Calculated properties

Q: What does PBE+rVV10L give for indium on the germanium site (4-fold site) in γ-Ge₃N₄ in #227 (substituted fraction x = 1/12) (remark: doubtful: it includes the strain energy of another functional's geometry)?
A: The substitution energy E_sub is 2.08 eV.